Computed values

W₃B₂(110) in P4/mbm, tetragonal, top layer B, then W₂B₂ by DFT (r2SCAN) => workfunction 4.96 eV
Sr₇In₃O₂(110) in Cmmm, orthorhombic, top layer Sr, then In, Sr and In by DFT (r2SCAN) => workfunction 2.66 eV
Sr3Hg2 in P4/mbm, (100) surface, ending in Sr over Hg by DFT (r2SCAN) => workfunction 2.53 eV
ScPtIn(11-20) in P-62m, hexagonal, top layer Sc, then 3 Pt by DFT (r2SCAN) => workfunction 3.94 eV